First-principles data

When Pb3SSe2 [P-3m1, No. 164] is calculated with PET-MAD-S 1.6 (machine-learned potential), the E_f is -0.7 eV atom⁻¹.